Computed values

Sn substituting for As (site 1 of 4) in InGa3P2As2 [R3m] (1 in 12) was studied in r²SCAN (remark: doubtful), where its net spin moment of the cell equals 0.177 μB and its largest spin moment on one atom equals 0.017 μB.
Cadmium on the indium site (Cd_In) in tetragonal Mg4Ag3In [P4/mmm] (substituted fraction x = 1/4) was studied in DFT-LDA (remark: doubtful: it includes the strain energy of another functional's geometry), where its substitution energy equals -0.21 eV.
orthorhombic HfPdSi2 [Pmc2_1] was studied in GGA-PBEsol, where its lowest optical phonon at the zone centre (negative if imaginary) equals -25.61 cm⁻¹.
trigonal K2MgCoH6 [P-3m1] was studied in r²SCAN, where its density of states within about 0.2 eV of the Fermi level equals 0.298 states/eV per atom.
The (110) surface plane of tetragonal PuIn [P4/mmm] (slab thickness = 11.0 Å) was studied in GGA-PBEsol, where its magnetic moment equals 2.83 μB per atom.
Sulfur on the selenium site (S_Se) in tetragonal Ba2Ag2NiO2Se2 [I4/mmm] (substituted fraction x = 1/8) was studied in GGA-PBEsol, where its density of states within about 0.4 eV of the Fermi level equals 0.533 states/eV per atom, its spin polarisation near the Fermi level equals -45.58 %, its net spin moment of the cell equals 4.274 μB and its largest spin moment on one atom equals 0.909 μB.
Within r²SCAN, La9In3N2 [P-3m1] is found to have a density of states within about 0.4 eV of the Fermi level of 0.812 states/eV per atom.
Within EAM (force field), the (11-20) surface plane of hexagonal Fe7Co [P-6m2] (slab thickness = 6.1 Å) is found to have a surface energy of 1.71 J/m².
orthorhombic Bi3Sb5O4S8 [Imm2] was studied in EV93, where its median energy of the optical transitions equals 2.146 eV.
Neutral antisite strontium on the titanium sublattice (Sr_Ti) in trigonal Sr3TaTi2O9 [P-3m1] (45-atom supercell) was studied in HSE, where its density of states within about 0.4 eV of the Fermi level equals 0.130 states/eV per atom.
Within GGA-PBEsol, Sc substituting for Ca in CaCu3Se3 [R-3] (1 in 4) is found to have a substitution energy of -0.24 eV.
Within GGA-PBEsol, the (110) surface of MnRhTe [F-43m] (8.6 Å film) is found to have a work function of 4.45 eV.